Simulation summary

compound  case  theory  remark  isotropic HFCC for lanthanum-139 [MHz]  anisotropic ¹³⁹La hyperfine coupling constant b (A∥ = a + 2b) [MHz]
A-lanthanum oxide  vacancy–vacancy defect pair (Vac(La)–Vac(O)), charge -2, spin 1/2, on the O site with 4 La at a mean 2.39 Å, about Cs symmetry, nucleus: La with 7 O at 2.36 to 2.75 Å, 5.51 Å from the atom with the most spin  HSE06  the isotropic part lacks core polarization  11.1  0.39